First-principles data

Q: What does CCSD(T)//ωB97X-D3(BJ) give for the gas-phase dipolar dissociation e⁻ + SiI → Si⁺ + I⁻ + e⁻ (remark: not checked against measurements)?
A: The thermochemical threshold energy at 0 K is 8.13 eV.